{"formula": "amorphous SiO2 with 4.1 OH per nm²", "case": "reaction [C2F3O2]* + Ru(EtCp)2 → EtCp* + [C2F3O2]Ru(EtCp) (Ru(EtCp)2 = bis(ethylcyclopentadienyl)ruthenium) at a full inhibitor layer of CF3COOH (bound by CF3COOH + OH* → C2O2F3* + H2O; 3.4 per nm²), 1.45 nm² cell, gas at 10 Pa", "xc": "transition-state theory on optB88-vdW//r2SCAN+rVV10", "remark": "not checked against measurements; crowded by its periodic images; from a constrained structure, not a true saddle; one patch of a glass that a learned potential made; the slab has a lower form; with estimated vibrations", "log10(net TOF / s⁻¹) at 150 °C, without competing reactions": -30.7, "log10(net TOF / s⁻¹) at 250 °C, without competing reactions": -25.5, "log10(net TOF / s⁻¹) at 350 °C, without competing reactions": -21.9}
{"formula": "ZnInGaO4", "sg": "R3m", "case": "Er substitutional on Zn (ErZn), ordered cell, q = +1, no phonon-electron scattering, isotropic average", "xc": "r2SCAN + T-matrix and Boltzmann transport", "remark": "this method missed its lab check on dopants that give free carriers; the defect's scattering is probably a little low; the real, disordered material conducts heat much less well", "defect concentration for a 10% reduction in lattice thermal conductivity at 300 K [cm⁻³]": 2e+19, "defect concentration for a 50% reduction in lattice thermal conductivity at 300 K [cm⁻³]": 5.2e+20}